{"formula": "tetragonal RbCl₂F", "sg": "P4/mmm, tetragonal", "case": "-0.5% strain applied along the [100] axis", "xc": "BEEF-vdW", "cell volume per atom [Å³/atom]": 29.2}
{"formula": "hexagonal Sr₂NiAuP₂", "sg": "P6̄m2, hexagonal", "xc": "PBEsol", "DOS near EF (about ±0.2 eV) [states/eV per atom]": 0.419, "VRH shear modulus G [GPa]": 40.36, "Young's modulus E in the Hill approximation [GPa]": 103.5, "elastic stiffness coefficient c11 [GPa]": 162.1, "elastic stiffness coefficient c12 [GPa]": 80.11, "elastic stiffness coefficient c13 [GPa]": 38.72}
{"formula": "hexagonal BaNi₃Ga₂", "sg": "P6/mmm, hexagonal", "xc": "PBEsol", "elastic stiffness coefficient c33 [GPa]": 190.6, "elastic stiffness coefficient c44 [GPa]": 51.13, "Drude plasma energy ħω_p averaged over directions [eV]": 4.306, "intraband plasma frequency ωp (E ∥ ab) [eV]": 2.618, "c-axis Drude plasma frequency [eV]": 6.473, "orientation-averaged ρλ product [10⁻¹⁶ Ω m²]": 16.07}
{"formula": "monoclinic ordered Sc₂GeBr₁.₅Cl₀.₅", "sg": "Cm, monoclinic", "xc": "LDA", "remark": "doubtful: it includes the strain energy of another functional's geometry", "enthalpy of formation [eV/atom]": -1.60}
{"formula": "monoclinic BaHfAs₂O₈", "sg": "C2/m, monoclinic", "xc": "r2SCAN", "cell volume per atom [Å³/atom]": 15.9}
{"formula": "Si2CGe", "sg": "P-4m2", "xc": "PBEsol", "theoretical energy band gap [eV]": 0.00}
{"formula": "YScCu2Ga2", "sg": "P-3m1", "case": "at 6 GPa", "xc": "vdW-DF3-opt1", "cell volume per atom [Å³/atom]": 16.3}
{"formula": "tetragonal MgBeHg₂S₄", "sg": "I4̄2m, tetragonal", "xc": "TASK", "average electron effective mass [mₑ]": 0.23}
{"formula": "rhombohedral CaAl₂As₂", "sg": "R3̄m, rhombohedral", "xc": "WC", "theoretical lowest direct bandgap [eV]": 0.897}
{"formula": "triclinic ordered BaGaTa₀.₅Nb₀.₅O₅", "sg": "P1̄, triclinic", "case": "+2.4% (001) biaxial strain, out-of-plane dimension fixed", "xc": "HSE06", "theoretical lowest direct bandgap [eV]": 4.634}
{"formula": "monoclinic ordered K₀.₅Na₀.₅H₂N", "sg": "Pm, monoclinic", "xc": "PET-OMAD-S (machine-learned potential)", "cell volume per atom [Å³/atom]": 11.8}
{"formula": "tetragonal Au₂ZnSnTe₄", "sg": "I4̄2m, tetragonal", "xc": "PET-OMat-S (machine-learned potential)", "cell volume per atom [Å³/atom]": 32.7}
{"formula": "monoclinic In₄Al₂AsPSb₄", "sg": "C2, monoclinic", "case": "at 3 GPa", "xc": "r2SCAN", "theoretical lowest direct bandgap [eV]": 0.633}
{"formula": "cubic La₃CoSn", "sg": "Pm3̄m, cubic", "case": "(111)-plane biaxial strain: +0.8%", "xc": "SevenNet-l3i5 (machine-learned potential)", "remark": "without LO-TO splitting", "highest Γ-point phonon frequency [cm^-1]": 150}
{"formula": "D019 Ni₃In", "case": "-0.8% strain applied along the [11̄00] axis", "lab value": "unstrained Ni3In (Ni3Sn type, P63/mmc): a = 5.32, c = 4.24 Å", "xc": "r2SCAN", "cell length a [Å]": 5.261, "length of lattice vector c [Å]": 4.191, "density [g/cm^3]": 9.562, "nearest-neighbor distance averaged over all atoms [Å]": 2.512, "smallest first-neighbour distance of nickel [Å]": 2.471, "maximum first-shell bond length around nickel [Å]": 2.833}
{"formula": "MgYNi2P2", "sg": "P-3m1", "xc": "optB88-vdW", "remark": "doubtful: it includes the strain energy of another functional's geometry", "enthalpy of formation [eV/atom]": -0.93}